Computed values

| formula | space group | functional | remark | ω_max(Γ) [1/cm] |
|---|---|---|---|---|
| rhombohedral YRh2PdGa4 | R-3m, no. 166 | PET-MAD-S 1.6 (machine-learned potential) | without LO-TO splitting | 219 |